We ran DFT-LDA on a 2D sheet of Ti2S2TeSe (remark: doubtful: the cell and its end members may not have kept one structure) and found that its mixing enthalpy ΔH_mix with respect to TiSSe and TiSTe in the same 2D structure is -14.42 meV/atom.